{"compound": "Ag", "space_group": "Fm-3m, no. 225", "system": "migration of the hydrogen interstitial, at the highest saddle for diffusion in three dimensions, H next to 3 Ag", "method": "DFT-r2SCAN", "minimum H-Ag distance [angstrom]": 1.81, "H offset from the nearest ideal Ag position [angstrom]": 1.68, "site-to-site distance d for the H jump [angstrom]": 1.78}